First-principles data

compound; symmetry; system; experiment; method; remark; work function [eV]
hexagonal close-packed platinum(11-20) surface; -; thickness t = 9.7 Å; Pt (fcc (A1), Fm-3m): work function 5.3 eV (thermionic); DFT-PBE; -; 5.24
TaWSe4; Pmmn; sheet, 2 layers; -; AM05; doubtful: the run may have ended in a false, metastable or unconverged electronic or spin state; 5.32
MnFePdSi; -; (110)-oriented film, around 8 angstroms thick, outermost iron swapped out for chromium; -; DFT-PBEsol; -; 4.60
HfSTe; -; V substituting for Hf in a sheet, under +2% of biaxial strain in its plane, 8.33% V; -; DFT (LDA); doubtful; 5.31
rhombohedral ZnAl3C3(11-20) surface; R3m, No. 160; thickness t = 5.1 Å; -; DFT-PBEsol; -; 4.24
monoclinic Mn2Fe3(001) surface; C2/m, No. 12; thickness t = 4.4 Å; -; DFT-PBEsol; -; 3.97
tetragonal SrZn2Ag(110) surface; P4/mmm, No. 123; thickness t = 9.7 Å; -; DFT-PBEsol; -; 3.03
orthorhombic MoMn(100) surface; Cmmm, No. 65; thickness t = 10.9 Å; -; DFT-PBE; -; 3.77
hexagonal HfMoN2(11-20) surface; P-6m2, No. 187; thickness t = 4.5 Å; -; DFT-PBEsol; -; 3.76
rhombohedral CoNiSi4(11-20) surface; R-3m, No. 166; thickness t = 3.8 Å; -; WC; -; 4.58
NaCl-type aluminum arsenide(001) surface; -; thickness t = 10.5 Å; -; PBEsol+SOC; -; 4.87
Mo3CrN4; P-3m1; (10-10) surface, 9.7 Å film; -; DFT-r2SCAN; doubtful; 4.75
tetragonal ThRu2Ge2(100) surface; I4/mmm, No. 139; thickness t = 4.2 Å; -; DFT-PBEsol; -; 4.46
rhombohedral Ti4CN3(11-20) surface; R-3m, No. 166; thickness t = 7.5 Å; -; DFT-PBE; -; 3.33
tetragonal Na2Au(101) surface; I4/mcm, No. 140; thickness t = 4.4 Å; -; DFT-PBEsol; -; 2.82
indium monotelluride (InTe); -; Sb_Te center in a sheet, on 1 of 18 sublattice sites; -; DFT-PBE; doubtful: the k-mesh, or the interpolation on it, may be too coarse; 5.17
monoclinic Pb2Sn2S3Se3; C2/m, No. 12; ultrathin sheet, 1-layer; -; rVV10; -; 5.66
monoclinic NbW2Mo2(100) surface; C2/m, No. 12; thickness t = 6.5 Å; -; DFT-PBE; -; 4.28
TaW; P2/m; (100) surface, 9.4 Å film; -; DFT-PBE; -; 3.87
tetragonal HfZrZn(110) surface; I4mm, No. 107; thickness t = 6.8 Å; -; DFT-PBEsol; -; 4.16
pyrite-type platinum dibismuthide(001) surface; Pa-3, No. 205; thickness t = 6.7 Å; -; rev-vdW-DF2; -; 4.38
orthorhombic copper germanium telluride (Cu2GeTe3); Imm2, No. 44; (100) surface, thickness t = 8.5 Å; -; DFT-PBEsol; -; 4.92
orthorhombic Ta2CuAl(110) surface; Pmmm, No. 47; thickness t = 7.0 Å; -; DFT-PBE; -; 4.50
RhCo; R-3m; (11-20) surface, 7.8 Å film; -; DFT-PBEsol; -; 4.49